Simulation summary

According to r2SCAN+U, Ca5Co3Si4O16 [P-1, triclinic] has an electron mass parallel to the b-axis of 8.3 mₑ and an electron effective mass at 2° from the normal to the bc plane of 48 mₑ.

At the r2SCAN meta-GGA level, Cs3K3MgF8 [R-3m] shows an electron effective mass in the ab plane of 0.62 mₑ and an electron effective mass along the c axis of 1.0 mₑ.

According to r2SCAN+rVV10, Rb2CaCdBr6 [P2_1/c, monoclinic] has an electron effective mass perpendicular to the ab plane of 0.46 mₑ, an electron mass parallel to the b-axis of 0.46 mₑ and a m_e* along a of 0.54 mₑ.

According to r2SCAN meta-GGA, CrSn3(PO4)6 [R3, rhombohedral] has an electron effective mass in the ab plane of 42 mₑ and an electron effective mass along the c axis of 41 mₑ.

According to r2SCAN+rVV10, C24H32N4O6 [P-1] has an effective electron mass at 18° to the [110] direction of 2.4 mₑ and an effective electron mass at 18° to the [1−10] direction of 2.8 mₑ.

According to r2SCAN+rVV10, Bi4SnSe7 [P-3m1, trigonal] has an electron effective mass in the ab plane of 0.15 mₑ and an electron effective mass along the c axis of 1.1 mₑ.

According to r2SCAN meta-GGA, RbUOsO6 [Imma, orthorhombic] has an electron effective mass along the c axis of 1.7 mₑ, a m_e* along a of 3.3 mₑ and an electron mass parallel to the b-axis of 6.0 mₑ.

According to r2SCAN+U, Sr2MnNpO6 [P21/c] has an effective electron mass at 10° to the c direction of 5.8 mₑ, an electron mass parallel to the b-axis of 6.8 mₑ and an electron effective mass at 10° from the normal to the bc plane of 6.9 mₑ.

According to r2SCAN+rVV10, C8H5NO5 [P2_1/c, monoclinic] has an effective mass of electrons at an angle of 4° to the crystallographic a axis of 14 mₑ and an electron mass parallel to the b-axis of 22 mₑ.

At the r2SCAN meta-GGA level, LaMnN3 [P-1] shows an electron effective mass at 26° from the normal to the bc plane of 0.68 mₑ, an effective electron mass at 13° to the [111] direction of 1.1 mₑ and an electron effective mass m* along a direction tilted 18° from the reciprocal axis b* of 1.7 mₑ.

At the r2SCAN meta-GGA level, Sr3Cu3(PO4)4 [C2/c, monoclinic] shows an electron mass parallel to the b-axis of 9.5 mₑ.

At the r2SCAN meta-GGA level, NH4YbP2O7 [P2_1/c, monoclinic] shows an electron mass parallel to the b-axis of 29 mₑ.

According to r2SCAN+rVV10, Cs2SnS3 [C2/m] has an effective electron mass at 13° to the c direction of 0.50 mₑ, an electron mass parallel to the b-axis of 0.51 mₑ and an electron effective mass at 13° from the normal to the bc plane of 0.72 mₑ.

According to r2SCAN meta-GGA, NaZn2(HPO4)(PO4) [P-1, triclinic] has an effective electron mass at 7° to the [110] direction of 0.50 mₑ, an effective electron mass at 25° to the [1−10] direction of 0.51 mₑ and an effective electron mass at 10° to the ab-plane normal of 0.55 mₑ.

According to r2SCAN+rVV10, (NO2)TaF6 [Cmmm, orthorhombic] has an electron mass parallel to the b-axis of 5.1 mₑ and a m_e* along a of 6.5 mₑ.

According to r2SCAN+rVV10, Rb2Pm2NpS6 [C2/m] has a m_e* along a of 3.1 mₑ and an electron mass parallel to the b-axis of 4.3 mₑ.

According to r2SCAN+rVV10, C28H32CdN2O4P2S4 [P-1, triclinic] has an effective electron mass at 14° to the [101] direction of 23 mₑ.

According to r2SCAN meta-GGA, β′-gadolinium molybdate has an electron effective mass along the c axis of 2.4 mₑ, an electron mass parallel to the b-axis of 3.8 mₑ and a m_e* along a of 3.8 mₑ.

At the r2SCAN meta-GGA level, Pb3(IO3)2Cl4 [C2/c, monoclinic] shows an effective electron mass at 2° to the c direction of 0.94 mₑ, an electron mass parallel to the b-axis of 2.5 mₑ and an electron effective mass at 2° from the normal to the bc plane of 5.0 mₑ.

According to r2SCAN+rVV10, Ag4HfTe4 [I-42m, tetragonal] has an electron effective mass in the ab plane of 0.59 mₑ and an electron effective mass along the c axis of 1.4 mₑ.

According to r2SCAN meta-GGA, lithium calcium silicate [I-42m, tetragonal] has an electron effective mass in the ab plane of 0.53 mₑ and an electron effective mass along the c axis of 0.51 mₑ.

According to r2SCAN+rVV10, C14H18Cl3NO2S [P21] has an effective electron mass at 12° to the c direction of 14 mₑ, an electron mass parallel to the b-axis of 24 mₑ and an electron effective mass at 12° from the normal to the bc plane of 33 mₑ.

At the r2SCAN+rVV10 level, LiPuSn2Se4 [P2/m, monoclinic] shows an effective electron mass m*_e (∥ [101]) of 3.1 mₑ, an electron mass parallel to the b-axis of 3.6 mₑ and an effective electron mass m*_e (∥ [10−1]) of 23 mₑ.

At the r2SCAN+U level, ZnNiAl4O8 [R3m, rhombohedral] shows an electron effective mass in the ab plane of 12 mₑ.

At the r2SCAN+U level, K3Mn(AsO4)2 [C2/m] shows an electron mass parallel to the b-axis of 1.1 mₑ.

According to r2SCAN meta-GGA, YBi2O4F [P4/mmm] has an electron effective mass in the ab plane of 0.26 mₑ and an electron effective mass along the c axis of 0.37 mₑ.

According to r2SCAN+U+rVV10, dittmarite-type NH4NiPO4·H2O has an electron effective mass along the c axis of 23 mₑ.

At the r2SCAN+rVV10 level, HgGaSeBr [P3m1, trigonal] shows an electron effective mass in the ab plane of 0.18 mₑ and an electron effective mass along the c axis of 0.25 mₑ.

According to r2SCAN+rVV10, Re2O4Cl5 [P1] has an effective electron mass at 14° to the [101] direction of 7.5 mₑ and an effective electron mass at 22° to the [1−1−1] direction of 17 mₑ.

At the r2SCAN meta-GGA level, Ag6TeS2 [C2/c, monoclinic] shows an effective electron mass at 2° to the [10−1] direction of 0.15 mₑ, an electron mass parallel to the b-axis of 0.20 mₑ and an effective electron mass at 22° to the ab-plane normal of 0.22 mₑ.

According to r2SCAN+rVV10, CsRbPdH2 [R3m, rhombohedral] has an electron effective mass in the ab plane of 0.83 mₑ and an electron effective mass along the c axis of 0.82 mₑ.

At the r2SCAN+rVV10 level, C24H38Cu4I6N4O4 [P-1, triclinic] shows an effective electron mass at 5° to the c direction of 23 mₑ and an effective mass of electrons at an angle of 4° to the crystallographic a axis of 43 mₑ.